Simulation summary

| Crystal | Symmetry | Case | Functional | Remark | Result |
|---|---|---|---|---|---|
| CaHf2Ni9 | No. 12 | Fe_{Ni} center (site 2 of 3), 1 in 27 | DFT (r2SCAN) | - | a 8.412 angstrom; b-axis lattice constant 4.858 angstrom; c 8.303 angstrom; avg. dopant–NN distance (6 neighbors) 2.465 angstrom; relative change in volume per atom 0.459 % |
| CoNi2Al2 | - | (001) film, about 7 Å thick (on the ordered crystal's own axes), with Ag for the outermost Ni | DFT (r2SCAN) | - | workfunction 4.35 eV |
| MoVSe2Te2 | Pm | sheet, 3 layers | r²SCAN+rVV10 | doubtful | workfunction 5.68 eV |
| germanium monophosphide | No. 164 | sheet, 1 layer | rev-vdW-DF2 | - | cleavage energy E_cl 0.36 J/m2 |